With HSE06 hybrid DFT, we obtain for Y2SiSe (#123) an average DOS within approximately ±0.2 eV of the Fermi level of 0.154 states/eV per atom and an average band velocity magnitude at E_F of 6.419 10⁵ m/s.
With HSE06 hybrid DFT, we obtain for RhPd5 (#123) (-3% (100) biaxial strain, out-of-plane dimension fixed) an average DOS within approximately ±0.2 eV of the Fermi level of 1.018 states/eV per atom, a strain-induced change in total energy of 38.60 meV per atom and a mean in-plane normal stress in the tension-positive convention of -15.17 GPa.
Calculations on ScMnRhPt (F-43m) with HSE06 hybrid DFT yield an average DOS within approximately ±0.2 eV of the Fermi level of 0.260 states/eV per atom, a spin polarization ratio near the Fermi energy of 58.56 %, an arithmetic mean of the Voigt and Reuss shear moduli of 41.64 GPa, a Young's modulus (Voigt–Reuss–Hill average) of 114.6 GPa, a c11 of 171.4 GPa and a c12 of 146.8 GPa.
Calculations on W2VC3 (#8) with r2SCAN+SOC yield an average DOS within approximately ±0.2 eV of the Fermi level of 0.542 states/eV per atom.
With DFT-LDA, we obtain for LiAgCu (#156) an average DOS within approximately ±0.2 eV of the Fermi level of 0.276 states/eV per atom and an average band velocity magnitude at E_F of 10.35 10⁵ m/s.
With r2SCAN-L, we obtain for Hf2WN3 (#71) (fixed Hf2CrN3 cell) an average DOS within approximately ±0.2 eV of the Fermi level of 0.322 states/eV per atom.
Calculations on CaPtN (#131) with optB86b-vdW yield an average DOS within approximately ±0.2 eV of the Fermi level of 0.321 states/eV per atom.
Calculations on Ti2Hg (#139) with HISS yield an average DOS within approximately ±0.2 eV of the Fermi level of 0.392 states/eV per atom and an average band velocity magnitude at E_F of 3.578 10⁵ m/s.
With DFT (PBEsol), we obtain for Ag2Si (#166) an average DOS within approximately ±0.2 eV of the Fermi level of 0.237 states/eV per atom, an arithmetic mean of the Voigt and Reuss shear moduli of 32.26 GPa, a Young's modulus (Voigt–Reuss–Hill average) of 88.07 GPa, a c11 of 162.0 GPa, a c12 of 95.28 GPa and a c13 of 72.00 GPa.
Calculations on Cu2Ir (#63) with HSE06 hybrid DFT yield an average DOS within approximately ±0.2 eV of the Fermi level of 0.531 states/eV per atom.
Calculations on Ca2YS3 (P-3m1) (-1.5% uniaxial strain along [0001]) with HSE06 hybrid DFT yield an average DOS within approximately ±0.2 eV of the Fermi level of 0.206 states/eV per atom, a strain-induced change in total energy of 1.540 meV per atom and a stress along the uniaxial loading direction (positive for tension) of -1.489 GPa.
Calculations on NbVMn2 (#225) (fixed NbVMo2 cell) with vdW-DF-C09 (remark: doubtful) yield an average DOS within approximately ±0.2 eV of the Fermi level of 0.830 states/eV per atom, an average band velocity magnitude at E_F of 2.779 10⁵ m/s, a spin polarization ratio near the Fermi energy of 22.94 % and a maximum local spin moment of 1.322 μ_B.
With DFT (PBEsol), we obtain for V3Cu (Cmmm) an average DOS within approximately ±0.2 eV of the Fermi level of 0.916 states/eV per atom, an average band velocity magnitude at E_F of 3.249 10⁵ m/s, an arithmetic mean of the Voigt and Reuss shear moduli of 57.64 GPa, a Young's modulus (Voigt–Reuss–Hill average) of 156.9 GPa, an isotropic Poisson ratio (VRH) of 0.361 and a polycrystalline P-wave velocity of 6.078 km/s.
With r2SCAN meta-GGA, we obtain for ScAuIn5 (#123) an average DOS within approximately ±0.2 eV of the Fermi level of 0.441 states/eV per atom.
With r2SCAN meta-GGA, we obtain for cubic perovskite BaMoO3 (under uniaxial strain of -1% in the [111] direction) an average DOS within approximately ±0.2 eV of the Fermi level of 0.379 states/eV per atom, a strain-induced change in total energy of 1.000 meV per atom and a stress along the uniaxial loading direction (positive for tension) of -2.451 GPa.
Calculations on Ti2TaAl3 (#10) with HSE06 hybrid DFT yield an average DOS within approximately ±0.2 eV of the Fermi level of 0.492 states/eV per atom.
With rev-vdW-DF2, we obtain for ScPt2Ga (#123) an average DOS within approximately ±0.2 eV of the Fermi level of 0.377 states/eV per atom and an average band velocity magnitude at E_F of 6.381 10⁵ m/s.
Calculations on Pd5ZnSe (#123) with vdW-DF3-opt1 yield an average DOS within approximately ±0.2 eV of the Fermi level of 0.272 states/eV per atom.
Calculations on Y3Ru2Ni (P4/mmm) with DFT (PBEsol) yield an average DOS within approximately ±0.2 eV of the Fermi level of 0.374 states/eV per atom, an arithmetic mean of the Voigt and Reuss shear moduli of 48.57 GPa, a Young's modulus (Voigt–Reuss–Hill average) of 127.5 GPa, a c11 of 205.2 GPa, a c12 of 65.83 GPa and a c13 of 71.40 GPa.
Calculations on Mn2PtB2 (#65) with r2SCAN meta-GGA yield an average DOS within approximately ±0.2 eV of the Fermi level of 0.416 states/eV per atom, a spin polarization ratio near the Fermi energy of -5.78 % and a maximum local spin moment of 3.333 μ_B.
Calculations on MoPd2 (I4/mmm) with SCAN yield an average DOS within approximately ±0.2 eV of the Fermi level of 0.820 states/eV per atom and an average band velocity magnitude at E_F of 2.036 10⁵ m/s.
Calculations on Zn7Rh (Fm-3m) with MS2 (remark: doubtful) yield an average DOS within approximately ±0.2 eV of the Fermi level of 0.314 states/eV per atom.
Calculations on SrLaSbS (#160) (fixed SrLaAsS cell) with LDA (VWN) yield an average DOS within approximately ±0.2 eV of the Fermi level of 0.103 states/eV per atom.
With HSE12, we obtain for Mo2Ru (P4/mmm) an average DOS within approximately ±0.2 eV of the Fermi level of 0.756 states/eV per atom.
With r2SCAN meta-GGA, we obtain for AgAl5 (Pmmm) (remark: doubtful) an average DOS within approximately ±0.2 eV of the Fermi level of 0.311 states/eV per atom.
With r2SCAN meta-GGA, we obtain for NbAl3 (#123) an average DOS within approximately ±0.2 eV of the Fermi level of 0.418 states/eV per atom, an average band velocity magnitude at E_F of 5.986 10⁵ m/s, an arithmetic mean of the Voigt and Reuss shear moduli of 42.21 GPa, a Young's modulus (Voigt–Reuss–Hill average) of 112.8 GPa, a c11 of 254.4 GPa and a c12 of 61.37 GPa.
With r2SCAN meta-GGA, we obtain for MgZr (#129) an average DOS within approximately ±0.2 eV of the Fermi level of 0.580 states/eV per atom, an average band velocity magnitude at E_F of 4.503 10⁵ m/s, an orientationally averaged unscreened plasma frequency of 4.260 eV, an intraband plasma frequency ω_p (E ∥ ab) of 4.631 eV, a Drude plasma frequency for light polarized along c of 3.400 eV and a ρ × λ (directional average) of 16.34 10⁻¹⁶ Ω m².
With WC, we obtain for HfTaW2C4 (#65) an average DOS within approximately ±0.2 eV of the Fermi level of 0.359 states/eV per atom.
Calculations on Mg2ZrCu (#123) with mBEEF yield an average DOS within approximately ±0.2 eV of the Fermi level of 0.737 states/eV per atom and an average band velocity magnitude at E_F of 4.813 10⁵ m/s.
Calculations on Zn3Ga (#166) with GAM (remark: doubtful: it relaxed to a cell whose proportions differ from the given one's by over 8%) yield an average DOS within approximately ±0.2 eV of the Fermi level of 0.266 states/eV per atom and an average band velocity magnitude at E_F of 12.54 10⁵ m/s.
Calculations on Si2Ge3C (#44) (+1% (001) biaxial strain, out-of-plane dimension fixed) with DFT-LDA yield an average DOS within approximately ±0.2 eV of the Fermi level of 0.042 states/eV per atom.
With revTPSS, we obtain for CoPSe (Pmn21) an average DOS within approximately ±0.2 eV of the Fermi level of 0.085 states/eV per atom.